Simulation summary

| crystal | space group | functional | bulk modulus [GPa] | experiment |
|---|---|---|---|---|
| Sr2Ga7Ge | No. 115 | r²SCAN+rVV10 | 61 | - |
| Sr3Co2O6 | No. 167 | r2SCAN | 133 | - |
| CuHg2GaSe4 | I-4 | r²SCAN+rVV10 | 62 | - |
| Ba3Al2Si2 | No. 71 | r2SCAN | 37 | - |
| In2Ga4O9 | No. 2 | r²SCAN+rVV10 | 164 | - |
| SrZn2As2 | No. 62 | r2SCAN | 60 | - |
| Ca3Al2O6 | No. 139 | r2SCAN | 150 | - |
| Ti2ZnO | No. 63 | r2SCAN | 158 | - |
| CaCu2Zn3 | No. 191 | r²SCAN+rVV10 | 89 | - |
| Ni2Te | P-3m1 | r²SCAN+rVV10 | 59 | - |
| pyrochlore Bi2Ti2O7 | - | r2SCAN | 190 | - |
| Mg2FeAlTi2(PO4)6 | No. 146 | r²SCAN+U | 141 | - |
| Zn17RhW18N36 | No. 12 | r2SCAN | 284 | - |
| LaMoGe3 | P63/mmc | r2SCAN | 117 | - |
| ullmannite-type BiIrSe | - | r2SCAN | 128 | - |
| Ce4Ni3Pt | No. 25 | r2SCAN | 59 | - |
| Ir8As23P | No. 6 | r2SCAN | 145 | - |
| Lu2O3 | Ia-3 | r2SCAN | 163 | bulk modulus = 139 GPa (293 K) |
| Rb2Bi3 | Fmmm | r²SCAN+rVV10 | 15 | - |
| HoICl2 | No. 12 | r²SCAN+D4 | 12 | - |
| Ta4CoBe | P4/mcc | r2SCAN | 212 | - |
| Ag2Ga2Te3S | C2 | r²SCAN+rVV10 | 49 | - |
| Sc3TiO | No. 221 | r²SCAN+rVV10 | 97 | - |
| Zr3Cu4Ge2 | P-62m | r²SCAN+rVV10 | 150 | - |
| AgPtAsS2 | No. 36 | r²SCAN+rVV10 | 107 | - |
| Ho5GaS4 | No. 87 | r2SCAN | 91 | - |
| DyAu2Si2 | I4/mmm | r2SCAN | 129 | - |
| CaAl2Sb2O7 | R32 | r2SCAN | 68 | - |
| Y5Ir2Te2 | No. 64 | r²SCAN+rVV10 | 74 | - |
| C4H6O5N6 | No. 4 | r²SCAN+rVV10 | 15 | - |
| CsBiTe2 | No. 166 | r²SCAN+rVV10 | 29 | - |
| Ca5InAl5 | P-6m2 | r2SCAN | 44 | - |